* Cs2CaPbBr6 in No. 225: DFT (r2SCAN) hole mass (harmonic mean over directions) 1.184 m_e
* Nb2MoPt in P4/mmm: DFT-PBEsol volume 16.3 Å³ per atom
* Sr3Bi2O4Te2 in No. 166: HSE06+D3(BJ) elastic Debye temperature 247.1 K
* ordered Zr0.25Ti0.75S2 in No. 166: rVV10 elastic constant C44 2.34 GPa, Poisson's ratio (Hill average) 0.315
* Al4GaAs5 in I-4: hybrid DFT (HSE06) computed smallest direct gap 2.572 eV
* Ag2Bi2ZrO4Se2 in I4/mmm, +1.5% biaxial strain in the (001) plane, other dimensions held: DFT-PBEsol computed band gap 0.48 eV
* Cu2HgSiSeS2Te in Cm, +3% uniaxial strain along [001]: DFT-PBEsol (remark: doubtful: the gap is so narrow that the bands may be inverted) hole mass (harmonic mean over directions) 0.638 m_e
* GeSnSTe in No. 10: DFT-PBEsol volume 24.8 Å³ per atom